Simulation summary

At the rev-vdW-DF2//r2SCAN+rVV10 level, the reaction OH* + BuSH → SBu* + H2O (BuSH = butanethiol) on m-HfO2(-111) with surface hydroxyls present as bridging OH (2.3 nm⁻²) and terminal OH (2.3 nm⁻²) (1.31 nm² surface unit cell) (remark: not checked against measurements) shows a ΔE_r for forming the adsorbed products from the non-interacting reactants of -0.93 eV, a ΔE_rxn (separated reactants → separated products) of 0.00 eV and a ΔE_des (gaseous product) of 0.93 eV.